{"formula": "thermal ALD process for NiSi₂ with NiCl₂ as the first precursor and SiH₃Cl as the second reactant on Si-terminated NiSi₂(111)", "case": "doses: 10 Pa for 2 s then 100 Pa for 10 s, with 5 s purges", "xc": "a mean-field microkinetic model on rev-vdW-DF2 (worse than guessing on published processes)", "remark": "this model missed its lab check; growth from the precursor alone may be false; some by-products' volatility is assumed; saturation is unsure, as dense layers rebuild the surface; unlimited, CVD-like growth from an endless supply of gas; the amount may depend on the film's assumed reach", "net Ni growth per cycle (400 °C) [atoms/nm²]": 43, "net Si growth per cycle (400 °C) [atoms/nm²]": 87}
{"formula": "thermal atomic layer deposition of NiSi from Ni(CH₂CHCH₂)₂ followed by SiH₂I₂ on the mixed Ni/Si-terminated NiSi(111) surface", "case": "doses: 10 Pa for 2 s then 100 Pa for 10 s, with 5 s purges", "xc": "a mean-field microkinetic model on RPBE//rev-vdW-DF2 (worse than guessing on published processes)", "remark": "this model missed its lab check; growth from the precursor alone may be false; the model has no sink for the precursor's carbon, so any that stays limits growth; some by-products' volatility is assumed; unlimited, CVD-like growth from an endless supply of gas, off the film's composition, with solid C favoured; the precursor alone deposits more if its residues can form a compound", "net Ni growth per cycle (400 °C) [atoms/nm²]": 1.8, "net Si growth per cycle (400 °C) [atoms/nm²]": 0.92}